DFT results

| formula | symmetry | system | theory | remark | result |
|---|---|---|---|---|---|
| YSe | F-43m | - | r²SCAN | - | near-Fermi-level density of states (DOS, window half-width ≈ 0.2 eV) 0.537 states/eV per atom; average Fermi velocity 5.646 10⁵ m/s; Hill-averaged shear modulus GH 8.91 GPa; Hill-averaged Young's modulus 25.37 GPa; E − E_rocksalt 414.2 meV/atom; ν (Hill average) 0.423 |
| Ti3Fe2Pd | P4/mmm | - | SG4 | - | softest optical mode frequency at q = 0 (negative if unstable) 75.87 1/cm |
| ZrPtSi3 | P2/m | on the lattice of ZrNiSi3 | PBEsol | - | near-Fermi-level density of states (DOS, window half-width ≈ 0.2 eV) 0.218 states/eV per atom |
| Zr4FeIr3 | I4/mmm | - | r²SCAN | without LO-TO splitting | maximum zone-center phonon frequency (no LO-TO splitting) 257 1/cm |
| NiPtSi2 | Pmc21 | - | PBEsol+DMFT | - | largest paramagnetic-state d-shell local moment at long times 0.014 μB; largest unscreened (instantaneous) d-shell local moment 0.972 μB; quasiparticle mass renormalisation 1.062 |
| ordered Si0.5Ge0.25Sn0.25 | P2/m | +1.5% biaxial strain in the (010) plane | PBEsol | - | V/N 24.5 Å³ per atom |
| Ag2CuIn | P3m1 | - | r²SCAN | doubtful | near-Fermi-level density of states (DOS, window half-width ≈ 0.2 eV) 0.265 states/eV per atom |
| Al3N2As | Cmc21 | +2.25% biaxial strain in the (001) plane | DD-r²SCANH | - | theoretical electronic band gap 2.81 eV |
| MgAg2SnTe4 | C2 | - | HSE06 | - | theoretical electronic band gap 1.14 eV |
| Au5NiP | P4/mmm | - | PET-OMat-S (machine-learned potential) | - | elastic constant C44 23.67 GPa; ν (Hill average) 0.415; polycrystalline longitudinal sound velocity 3.162 km s⁻¹; polycrystalline transverse sound velocity 1.203 km s⁻¹; elastic-constant Debye temperature TD 157.1 K |
| LiCdI3 | C2/m | - | HSE06+D3 | - | theoretical electronic band gap 3.63 eV |
| Ce2Pt4ZnSn3 | P-4m2 | - | r²SCAN | - | near-Fermi-level density of states (DOS, window half-width ≈ 0.2 eV) 1.812 states/eV per atom; spin polarisation in the vicinity of the Fermi level 69.18 %; maximum local spin moment 0.774 μB |
| MgHf2Ni4Al | P-3m1 | -0.5% biaxial strain in the (10-10) plane | PBEsol | - | near-Fermi-level density of states (DOS, window half-width ≈ 0.2 eV) 0.637 states/eV per atom; strain energy 0.553 meV/atom; average in-plane normal stress (+ tensile, − compressive) -1.172 GPa |
| AsN9 | R-3 | - | HSE06+D3 | - | theoretical electronic band gap 4.51 eV |
| CoNi | Pmma | at 20 GPa | HSE06 | - | V/N 10.1 Å³ per atom |
| ordered Rb2Zn0.5Cd0.5Ge0.5Sn0.5 | Cm | Cm order with 67% unlike pairs | HSE06 | - | theoretical electronic band gap 0.82 eV |
| 1T-SiTe2 | P-3m1 | -1.5% uniaxial strain along [11-20] | r²SCAN+D3(BJ) | - | mean transverse normal strain 0.542 % |
| Hf2Ti4NiSb | Pm | - | PET-OMat-S (machine-learned potential) | - | enthalpy of formation -0.21 eV atom⁻¹ |
| La2Pd | R-3m | - | HSE06 | - | near-Fermi-level density of states (DOS, window half-width ≈ 0.2 eV) 0.922 states/eV per atom; average Fermi velocity 4.743 10⁵ m/s |
| Zr2Pt2Se7Te | P3m1 | +2.4% shear strain between [1-100] and [11-20] | HSE06+D3(BJ) | - | near-Fermi-level density of states (DOS, window half-width ≈ 0.4 eV) 0.102 states/eV per atom |
| TaAgGa2 | P4/mmm | - | PBEsol | - | V/N 15.9 Å³ per atom |
| HfTaZr2Ge2 | P4mm | - | PET-OMAD-S (machine-learned potential) | - | enthalpy of formation -0.49 eV atom⁻¹ |
| Al5N3As2 | C2 | - | TASK | - | theoretical electronic band gap 1.89 eV |
| Y5HfN6 | C2/m | at 15 GPa | r²SCAN | - | unit-cell edge length a 5.770 Å; lattice parameter b 9.991 Å; unit cell dimension c 5.765 Å; mass density 7.495 g cm⁻³; mean NN distance 2.296 Å; shortest N nearest-neighbour distance 2.252 Å |